Computed values

According to HISS, the (N_O–N_O) defect complex in monoclinic hafnium(IV) oxide (No. 14) (O sites with 4 Hf ligands, mean bond length 2.20 Å, and 4 Hf ligands, mean bond length 2.20 Å, net spin moment 1 μB when the charge is -1 and 0 μB when it is -2, metastable geometry at charge -2) (remark: one charge is never the lowest (negative U); the pair isn't bound at some charges; such values missed their lab check) has a vertical emission energy for radiative electron capture at charge state -1 of 2.77 eV and a vertical optical transition energy for electron ionization at q = -2 of 5.15 eV.
According to DD-r2SCAN, the (P_N–V_N) defect complex in wurtzite gallium mononitride (total magnetization (μB): 1 for q = +2, 0 for q = +1) (remark: one charge is never the lowest (negative U); such values missed their lab check) has a vertical emission energy for radiative electron capture at charge state +2 of 2.14 eV and a vertical excitation energy from the VBM to the defect level, initial charge state +2 of 1.55 eV.
At the hybrid DFT (HSE06) level, the (Se_Si–Sn_Si) defect complex in c-elemental silicon (total magnetization (μB): 0 for q = +2, 1 for q = +1) (remark: such energies were too low in their lab check) shows a vertical emission energy for radiative electron capture at charge state +2 of 0.50 eV, a vertical optical transition energy for electron ionization at q = +1 of 0.57 eV, a vertical emission energy for radiative capture of a hole by the defect in charge state +1 of 0.57 eV and a vertical excitation energy from the VBM to the defect level, initial charge state +2 of 0.63 eV.
According to DFT (r2SCAN), Pt_Al in corundum (aluminum(III) oxide) (total magnetization (μB): 1 for q = 0, 2 for q = -1) (remark: such energies were too low in their lab check) has a vertical emission energy for radiative electron capture at charge state 0 of 1.49 eV, a vertical optical transition energy for electron ionization at q = -1 of 4.65 eV, a vertical emission energy for radiative capture of a hole by the defect in charge state -1 of 2.50 eV and a vertical excitation energy from the VBM to the defect level, initial charge state 0 of 5.66 eV.
At the HISS level, vanadium (V, which isn't a vacancy) on Zr's site in monoclinic ZrO2 (P21/c) (net spin 1 μB at charge 0 and 2 μB at charge -1) (remark: the host also self-traps holes; such values missed their lab check) shows a vertical emission energy for radiative capture of a hole by the defect in charge state -1 of 1.40 eV and a vertical excitation energy from the VBM to the defect level, initial charge state 0 of 4.23 eV.
According to DD-r2SCAN, vanadium (V, which isn't a vacancy) on Ga's site in beta-Ga2O3 (C2/m) (on the Ga site with 6 O neighbours at a mean 2.00 Å, net spin 1 μB at charge +1 and 2 μB at charge 0) (remark: the host also self-traps holes; such values missed their lab check) has a vertical emission energy for radiative capture of a hole by the defect in charge state 0 of 1.64 eV and a vertical excitation energy from the VBM to the defect level, initial charge state +1 of 3.78 eV.
According to DFT (r2SCAN), Pd_Ga in cubic gallium monophosphide (total magnetization (μB): 2 for q = +1, 3 for q = 0) (remark: the spin is unsure; such energies were too low in their lab check) has a vertical emission energy for radiative electron capture at charge state +1 of 1.67 eV, a vertical optical transition energy for electron ionization at q = 0 of 1.82 eV and a vertical excitation energy from the VBM to the defect level, initial charge state +1 of 0.18 eV.
At the DD-r2SCAN level, the (S_O–Sn_Si) defect complex in alpha-quartz silicon(IV) oxide (No. 154) (total magnetization (μB): 1 for q = +1, 0 for q = 0) (remark: such values missed their lab check) shows a vertical emission energy for radiative electron capture at charge state +1 of 6.29 eV, a vertical optical transition energy for electron ionization at q = 0 of 8.78 eV, a vertical emission energy for radiative capture of a hole by the defect in charge state 0 of 1.80 eV and a vertical excitation energy from the VBM to the defect level, initial charge state +1 of 4.29 eV.